Simulation summary

NaGd2F7 in Immm by DFT (PBE) -> net moment 0.00 μB per atom
Na3BO3 in Pmmn, no. 59 by DFT (r2SCAN) -> net moment 0.00 μB per atom